Calculations on the silver rhodium fluoride AgRhF4 (P2_1/c) with r2SCAN yield an average Ag Bader charge of 0.84 e, an average Rh Bader charge of 1.68 e and an average F Bader charge of -0.63 e.